Within rev-vdW-DF2, the reaction Rh(EtCp)(CO)2* + H* → Rh(CO)2* + EtCpH* on Rh(111) precovered with 10.2 H per nm² (1.57 nm² cell, EtCpH: 1-ethylcyclopentadiene) (remark: the barrier may be too high, as the path starts above the reactants' lowest state) is found to have a length of the breaking Rh-C bond in the transition state of 2.37 Å, a transition-state C–H distance for the bond being formed of 1.55 Å, a TS imaginary mode frequency with a frozen slab (absolute value) of 613 cm^-1, a q_Bader(ads) at the TS of -0.18 e and a zero-point energy correction to the forward activation energy of -0.12 eV.